Calculated properties

[r2SCAN+U] Sr3NiPtO6 (R-3c): average on-site harmonic force constant for strontium = 125 N/m, average on-site harmonic force constant for nickel = 106 N/m, average on-site harmonic force constant for platinum = 721 N/m, average on-site harmonic force constant for oxygen = 171 N/m
[r²SCAN] scheelite strontium tungstate: average on-site harmonic force constant for strontium = 110 N/m, average on-site harmonic force constant for tungsten = 1024 N/m, average on-site harmonic force constant for oxygen = 268 N/m
[r²SCAN] SmRuSi (P4/nmm): average on-site harmonic force constant for samarium = 90 N/m, average on-site harmonic force constant for ruthenium = 224 N/m, average on-site harmonic force constant for silicon = 161 N/m
[r2SCAN+rVV10] ZnSnSbAs (Cc): average on-site harmonic force constant for zinc = 97 N/m, average on-site harmonic force constant for tin = 152 N/m, average on-site harmonic force constant for antimony = 139 N/m, average on-site harmonic force constant for arsenic = 149 N/m
[r²SCAN] calcium magnesium nitride (P-3m1): average on-site harmonic force constant for calcium = 122 N/m, average on-site harmonic force constant for magnesium = 185 N/m, average on-site harmonic force constant for nitrogen = 165 N/m
[r²SCAN] Ag2B2SeS3 (C2): average on-site harmonic force constant for silver = 51 N/m, average on-site harmonic force constant for boron = 194 N/m, average on-site harmonic force constant for selenium = 165 N/m, average on-site harmonic force constant for sulfur = 200 N/m
[r²SCAN] α-hafnium oxide phosphate: average on-site harmonic force constant for hafnium = 411 N/m, average on-site harmonic force constant for phosphorus = 1025 N/m, average on-site harmonic force constant for oxygen = 351 N/m
[r²SCAN] NiCrTiS4 (Imma): average on-site harmonic force constant for nickel = 129 N/m, average on-site harmonic force constant for chromium = 169 N/m, average on-site harmonic force constant for titanium = 114 N/m, average on-site harmonic force constant for sulfur = 153 N/m
[r2SCAN+rVV10] CaLaPS (R3m): average on-site harmonic force constant for calcium = 76 N/m, average on-site harmonic force constant for lanthanum = 128 N/m, average on-site harmonic force constant for phosphorus = 109 N/m, average on-site harmonic force constant for sulfur = 75 N/m
[r²SCAN] LaPtSi2 (Cmcm): average on-site harmonic force constant for lanthanum = 117 N/m, average on-site harmonic force constant for platinum = 193 N/m, average on-site harmonic force constant for silicon = 131 N/m
[r²SCAN] Ag3Zn4F12 (Im-3): average on-site harmonic force constant for silver = 95 N/m, average on-site harmonic force constant for zinc = 158 N/m, average on-site harmonic force constant for fluorine = 85 N/m
[r²SCAN] Ba6Re2ON6 (R-3): average on-site harmonic force constant for barium = 70 N/m, average on-site harmonic force constant for rhenium = 511 N/m, average on-site harmonic force constant for oxygen = 56 N/m, average on-site harmonic force constant for nitrogen = 180 N/m